Calculations on aqueous-phase Si–H bond scission by H2O with H3PO4 assistance in the Si model cluster Si(SiH3)2(OH)-H (3 additional explicit water molecules, 1 M etchant, associative mechanism) with r²SCAN-D4/SMD//B3LYP-D4 (remark: this method missed its lab check; in ωB97M-V/SMD it lies below a neighboring minimum, so is no barrier from that side) yield a G(TS2) − G(separated reactants) for H transfer at 25 °C of 92.5 kJ mol⁻¹.

With ωB97M-V/SMD//B3LYP-D4, we obtain for the aqueous cleavage of the B-O bond of B(OH)F-OSi(OH)3 (a cluster model of borosilicate glass) by water (helped by NH3) (3 further explicit waters, etchant at 1 mol/L, associative path) (remark: this method missed its lab check; in ωB97M-V/SMD it lies below a neighboring minimum, so is no barrier from that side) a G(TS2) − G(separated reactants) for H transfer at 25 °C of 0.1 kJ mol⁻¹.